Calculated properties

Compound, Space group, Method, Remark, Result
Sc6PtZn5, Cmmm, DFT-r2SCAN, -, Vzz at the Pt nucleus 4.27 ×10²¹ V/m²; EFG asymmetry parameter η at the Pt site 0.30
FeSmC₂, Amm2, DFT-r2SCAN, -, formation energy from the elements -0.25 eV/atom
Mn₂ZrCP, Cmcm, r2SCAN+SOC, -, magnetocrystalline anisotropy K 0.55 MJ/m³; magnetic anisotropy energy (MAE) 0.11 meV per magnetic atom
FeSc7Br12, R-3, r2SCAN+rVV10 shifted to the HSE06 gap, -, direct absorption onset at α = 10 μm⁻¹ 2.13 eV
CaGe₂O₅(010) on BiOBr(001), -, r2SCAN+rVV10 with HSE06 band edges, this method missed its lab check, electron barrier from BiOBr into CaGe₂O₅ 0.42 eV
P63/mmc GaSe(0001) on F-43m BP(111)B, -, r2SCAN+rVV10 with HSE06 band edges, -, hole barrier from GaSe into BP -0.11 eV; electron barrier from BP into GaSe -0.26 eV
VMnAlB2, Amm2, r2SCAN+SOC, -, Mn orbital moment for magnetization along the a axis 0.019 μ_B; orbital moment of V with magnetisation in the [0 1 −0.18] direction -0.008 μ_B; orbital moment of Mn with magnetisation in the [0 1 −0.18] direction 0.017 μ_B
Pt(110) contact to Bi₂In₄S₉(001), -, r2SCAN+rVV10 with HSE06 band edges, this method failed a lab check: a barrier's change between two metals on one substrate, n-type barrier height 0.72 eV